LaInO (space group #129) by DFT-HSE06 => volume per atom 23.9 Å^3/atom